Simulation summary

HSE06 gives Na2PtC6N6 in P-31m (+0.5% biaxial strain in the (0001) plane) a volume of 17.5 Å^3/atom. BEEF-vdW predicts that Sc4Sb2AsP in P-3m1 has a volume of 22.7 Å^3/atom.